DFT results

## KBa2AsO5 [Immm]
SevenNet-l3i5 (machine-learned potential) results
lowest zone-centre optic mode frequency (negative when imaginary): -298.7 1/cm

## Mg4S2SeTe [P4mm]
r2SCAN results
hole effective mass (harmonic mean over directions): 0.458 m₀